Simulation summary

amorphous InGaZnO4 surface model (OH coverage = 6.9 nm⁻²), band of the rock of CH3 bonded to C (the 2nd highest in wavenumber of 3 such; 2 modes per cell) at the reacting site before the step O-H* + O-SiH2(NHtBu)* → (O)2SiH2* + tBuNH2 (earlier: SiH2(NHtBu)2 binds at O-H and loses NHtBu as tBuNH2), 1.2 nm² surface cell; r2SCAN+rVV10 (remark: not checked against measurements; one small patch, and a learned potential made the glass); integrated IR absorption intensity per cell, polarised along the surface normal: 1.6 km/mol
SiI3* → SiI2* + I* on Si/Ti-terminated Ti5Si3(0001); harmonic transition-state theory on rev-vdW-DF2 (remark: this method missed its lab check on barriers; the program warned about an electronic state; the barrier may be far too high, as the path may not begin at the reactant's lowest pose; no saddle, as the path falls straight to the products; further bonds break past the saddle); base-10 logarithm of the forward reaction rate constant in s⁻¹ at 200 °C: 9.8; base-10 logarithm of the forward reaction rate constant in s⁻¹ at 300 °C: 10.4; base-10 logarithm of the forward reaction rate constant in s⁻¹ at 400 °C: 10.8; log10 of the reverse rate coefficient in s⁻¹ per surface site at 300 °C, for unit coverages of the reacting species: -2.3
O diffusion along the coherent interface of Ir(111) with Ru(0001), 1:1 surface cells in registry, relative rotation 0°, ruthenium strained by 0.5% and 0.5%; DFT (PBEsol) (remark: the same calculation in r2SCAN missed its lab check; an idealized interface); interstitial O migration energy along [-101]: 1.34 eV; interstitial O migration energy along [1-21]: 1.34 eV
(21-31) twin boundary in hcp Ru with Sn solute, Ru substitutional site, 0.2 Å off the boundary plane, 1 solute/0.93 nm²; DFT (r2SCAN) (remark: this method missed its lab check); segregation energy relative to a substitutional site in bulk Ru (negative = favorable segregation): -0.93 eV
third TS of the aqueous SiF3-OSi(OH)3 + HF reaction (Si-O bond-breaking pathway, cluster model of SiO2), 6 further explicit waters, etchant at 1 mol/L, associative path; at this point: H transfer; ωB97M-V/SMD//B3LYP-D4; Si-O WBO (bond to leaving group): 0.43; net atomic charge of the silicon centre from intrinsic atomic orbitals: 1.99 e; leaving-oxygen IAO charge: -0.92 e
amorphous ternary oxide containing indium and gallium in a mole ratio of 1 to 2, In atom (with a share of the trapped electrons; neighbours O at 2.22, 2.24, 2.25 and 2.31 Å; nearest metal Ga at 2.75 Å; 1.69 Å from the defect) at an O vacancy holding one H (charge -1; as H on metal; the missing O was bonded to 1 In and 2 Ga; nearest metals Ga at 1.6 Å, In at 1.7 Å, Ga at 2.1 Å, Ga at 3.2 Å and Ga at 3.8 Å); HSE06 on r2SCAN geometries (remark: such values missed their lab check, which had only other elements; a learned potential made the glass; metals trap two of the electrons, and in HSE06 such forms are almost never as stable as charge +1); ¹¹⁵In NQCC (C_Q): -209 MHz; asymmetry parameter of the nuclear quadrupole interaction: 0.86
Cl-covered Si(110), neutral Bi atom on Si's site, 1.25 nm² cell; r2SCAN+rVV10 (remark: this method missed its lab check; includes the strain of a crowded layer); surface segregation energy referenced to layer 6, negative if favored: -0.22 eV; ΔE_seg from layer 6 to layer 2, negative when the atom prefers layer 2: -0.05 eV; total-energy difference E_3rd layer − E_6th layer: -0.02 eV; segregation energy from layer 6 to layer 4, negative if favorable: -0.05 eV; segregation energy from the sixth atomic layer to the top atomic layer, with that site's Cl released to the gas as ½ Cl2 (negative if favourable): -0.11 eV
amorphous multicomponent oxide with In, Ga and Zn cations in a mole ratio of 1:4:1, O atom (bonded to 2 Ga and 1 Zn at 1.85 to 1.94 Å), quenched sample no. 8, free of defects; DFT (r2SCAN) (remark: such values missed their lab check; a learned potential made the glass); ¹⁷O quadrupole coupling constant (C_Q): 4.60 MHz; asymmetry parameter of the nuclear quadrupole interaction: 0.31